First-principles data

rutile NiF2 [#136] by PBEsol (remark: not the ground state) → net magnetic moment μ 0.67 Bohr magnetons per atom
CuNiCo [#156] by optB88-vdW → net magnetic moment μ 0.68 Bohr magnetons per atom
Rh3Mn2In [#123], uniaxial [001] strain of +1.6% by PBEsol+SOC → net magnetic moment μ 1.37 Bohr magnetons per atom
Ni2CoFe5 [#139] by PBEsol → net magnetic moment μ 1.90 Bohr magnetons per atom
MoBr4 [#12], uniaxial [001] strain of -0.8% by r2SCAN+rVV10 → net magnetic moment μ 0.20 Bohr magnetons per atom
Sn2NiF6 [P-3], spins ferromagnetic by B3LYP → net magnetic moment μ 0.22 Bohr magnetons per atom
FeTlCl6 [#148] by r2SCAN → net magnetic moment μ 0.63 Bohr magnetons per atom
CoIr2MgC [#123] by rev-vdW-DF2 → net magnetic moment μ 0.10 Bohr magnetons per atom
Al4Fe2Mn [#166], 10 GPa by PBEsol (remark: doubtful) → net magnetic moment μ 0.00 Bohr magnetons per atom
MnFe7B8 [Cm] by SCAN+rVV10 → net magnetic moment μ 0.88 Bohr magnetons per atom
U3Sb4 [I-43d], +1.6% biaxial strain in the (111) plane by r2SCAN → net magnetic moment μ 0.92 Bohr magnetons per atom; vs lab value: unstrained U3Sb4 (Th3P4 type, I-43d): saturation moment per atom 0.669 μB
FeAcO6Br [#149] by r2SCAN (remark: doubtful: the run may have ended in a false, metastable or unconverged electronic or spin state) → net magnetic moment μ 0.35 Bohr magnetons per atom
Co4Pt5Cu [P4/mmm], +2% biaxial strain in the (001) plane by HSE06 → net magnetic moment μ 1.03 Bohr magnetons per atom
RbMgCrCl6 [P312], spins alternating (10-10) planes by r2SCAN → net magnetic moment μ 0.00 Bohr magnetons per atom
CuNi5 [#187] by WC → net magnetic moment μ 0.48 Bohr magnetons per atom
Ba2CoPtN [P4/mmm], on the lattice of Ca2CoPtN by PBEsol (remark: doubtful) → net magnetic moment μ 0.00 Bohr magnetons per atom
NiCoFe5 [#160], (10-10) biaxial strain, ε = +4.5% by r2SCAN → net magnetic moment μ 2.24 Bohr magnetons per atom
MnFe3In4 [P4/mmm] by PBEsol → net magnetic moment μ 1.17 Bohr magnetons per atom
NiV [#221] by LDA → net magnetic moment μ 0.39 Bohr magnetons per atom
Ir3Cr [#221], +0.75% shear deformation between [110] and [001] by OFR2 → net magnetic moment μ 0.31 Bohr magnetons per atom
Sn3Au3CoIn2 [#156], at the lattice parameters of In2AgAu3Sn3 by r2SCAN+rVV10 → net magnetic moment μ 0.24 Bohr magnetons per atom
CoFe6Si7 [#123] by r2SCAN → net magnetic moment μ 0.08 Bohr magnetons per atom
FeNa2GeS4 [#5], ↑↑↓ by SOGGA → net magnetic moment μ 0.17 Bohr magnetons per atom
Ni2Fe3Mn2 [#107], biaxially strained by -3% in the (110) plane, cell otherwise fixed by HSE06 → net magnetic moment μ 1.90 Bohr magnetons per atom